Computed values

## Al2MoO6 (aluminum molybdenum oxide) (space group P-31m)
DFT (PBEsol) results
direction-averaged hole mass m_h (harmonic mean): 0.765 m₀
G_VRH: 166.9 GPa
aggregate Young's modulus Y (VRH): 409.5 GPa
C11: 448.0 GPa
C12: 142.8 GPa